First-principles data

- (Na, Y) co-doped layered hexagonal ZnO with 8.33% Na and 8.33% Y on the cation sites, layers held flat, unstressed, disorder represented by a single Zn40Na4Y4O48 quasirandom cell: r2SCAN (remark: the same calculation in HSE06 missed its lab check) computed band gap Eg (counting any defect levels) 1.48 eV
- AlN (wurtzite), Zn content 16.7% and Ti content 16.7% of cation sites, (0001)-oriented film at -1% biaxial strain, single Al32Zn8Ti8N48 special quasirandom structure, lowest unconstrained polarization-switching path found for 48 formula units: r2SCAN (remark: not checked against measurements) barrier height for polarization switching 85.6 meV per formula unit
- adsorbate-free β-phase Ga2O3(010), ordered monolayer of the thiol C12H26S (R-SH → RS* + H*, R = dodecyl, H* on a surface anion), 1.46 molecules per square nanometre, with 1 in the computational cell: rev-vdW-DF2 (remark: this kind of calculation missed its lab check; such changes were mostly too negative) ΔΦ (vacuum level shift, no band bending) -1.34 eV
- silyl-transfer reaction SiBr4 + SiH2Cl2 → SiHCl2SiBr3 + HBr in the gas phase: ωB97M-V//ωB97X-D3(BJ) (remark: not checked against measurements) enthalpic barrier at 298 K from infinitely separated reactants along the singlet reaction path 267.3 kJ mol⁻¹
- a-InGaZnO (In:Ga:Zn = 3:2:1), O atom (bonded to 2 In, 1 Ga and 1 Zn; 3.36 Å from the defect) at interstitial H (charge +1; as a hydroxyl; nearest metals Ga at 2.4 Å, Zn at 2.4 Å, Zn at 2.6 Å, In at 2.6 Å and In at 2.7 Å): HSE06 on r²SCAN geometries (remark: such values missed their lab check; a learned potential made the glass; the sign means little, as η is near 1) C_Q (e²qQ/h) of ¹⁷O 3.41 MHz
- oxygen vacancy (V_O) close to the interface of gallium-terminated GaAs(001) with Al2O3, 0.1 Å into the amorphous Al2O3 from interface 2, the lower cation-terminated (001) face of GaAs against Al2O3, at a site bonded to 1 Al + 2 Ga: TASK (remark: one site in one model; a metastable level in HSE06; a lower structure may be missing; the same calculation in HSE06 missed its lab check) E(+2/+1) − EV, with EV of GaAs 0.55 eV
- wurtzite Zn0.67Mg0.33O(0001) sandwiched between short-circuited Mo-terminated MoN(0001) electrodes, 8 cation planes thick, ordered alloy with zigzag chains of the rarer cation, NiAs-type MoN strained to fit the film, single domain: LDA on r²SCAN+rVV10 geometries (remark: the same calculation in HSE06 missed its lab check; an interface reacted; carriers spilled into the film in r2SCAN+rVV10, so barriers and fields reflect a pinned band edge, not the interface) φBn at the interface where P points from the electrode into the film -0.53 eV, n-type Schottky barrier with polarisation pointing towards the interface -0.90 eV, hole injection barrier at the electrode from which the polarization points away 2.20 eV, Φp (P pointing toward the interface) 2.58 eV
- P21/c Hf0.5Zr0.5O2 with 6.25% of the cations replaced by Lu, charge-balanced by O vacancies at 1.56% site concentration, epitaxially strained to the (001) plane of the polar phase at -2% biaxial strain, in its own lowest-energy orientation, single Hf15Zr15Lu2O63 SQS: PBEsol (remark: not checked against measurements) film energy relative to the polar orthorhombic phase (Pca2_1) film -37.3 meV per formula unit
- hexagonal lanthanum sesquioxide [P-3m1], pair made of Zr replacing La and interstitial O, charge +2, spin 1/2, about C1 symmetry, nucleus: O with 1 Zr at 2.10 Å, 1 O at 2.41 Å and 3 La at 2.52 to 2.57 Å, 2.41 Å from the atom with the most spin: DD-PBE0 on HSE06 geometries isotropic ¹⁷O hyperfine constant A_iso -20.6 MHz, anisotropic ¹⁷O hyperfine coupling constant b (A∥ = a + 2b) -20.5 MHz, nuclear quadrupole coupling constant of ¹⁷O -1.31 MHz, Voronoi spin population of the atom 0.123 electrons
- NbN (niobium(III) nitride) [P-6m2], Ir replacing Nb, rich limits from the elemental reference phases or the onset of spontaneous vacancy formation, neglecting secondary compound phases: PBEsol on r²SCAN geometries (remark: not checked against measurements) solution energy of Ir under Nb-rich conditions, relative to bulk Ir 4.59 eV, solution energy of Ir under N-rich conditions, relative to bulk Ir 1.93 eV
- gaseous WOCl4(thf), name: tetrachlorooxo(tetrahydrofuran)tungsten: ωB97X-D3(BJ) minimum center–ligand bond length r(W–O) 1.664 Å, longest center-to-ligand W–O distance 2.348 Å, W–Cl distance (center to ligand) 2.306 Å, narrowest Cl–W–Cl angle 89 degrees, widest Cl–W–Cl angle 164 degrees, smallest Cl–W–O valence angle 82 degrees
- amorphous In-Ga mixed oxide with a molar In-to-Ga ratio of 2:1, In atom (neighbours O at 2.04, 2.13, 2.24, 2.27 and 2.30 Å; H at 1.84 Å; nearest metal In at 3.18 Å; 1.84 Å from the defect) at interstitial H (charge -1; as H on metal; nearest metals In at 1.8 Å, In at 2.0 Å, Ga at 2.7 Å, In at 3.5 Å and In at 3.6 Å): r2SCAN (remark: such values missed their lab check, which had only other elements; a learned potential made the glass; usually not the lowest form at this charge; includes a lasting rearrangement of the glass) ¹¹⁵In NQCC (C_Q) -262 MHz, EFG asymmetry parameter η 0.80